Computed values

formula, space group, system, functional, remark, substitutional energy [eV]
PtRu2, No. 155, "gold substitutional on ruthenium (next to 6 Pt and 6 Ru), 1 in every 16 substituted", DFT-r2SCAN, -, 1.31
AlGaN2, No. 156, "silicon substitutional on nitrogen (site 6 of 6), 1 in every 24 substituted", DFT (LDA), doubtful: it includes the strain energy of another functional's geometry, 6.91